DFT results

Task: estimate the SG4 result for Zn3Ga2Se6 in R3, no. 146 (uniaxial strain ε = +1% along [0001]).
Answer: strain energy Es 0.584 meV/atom and applied uniaxial stress (σ > 0 for tension) 0.917 GPa

Task: estimate the r²SCAN result for K2HgSnSe4 in I-42m, no. 121 ((001) biaxial strain, ε = +1.5%).
Answer: strain energy Es 1.908 meV/atom and mean in-plane stress σ∥ (positive = tensile) 0.682 GPa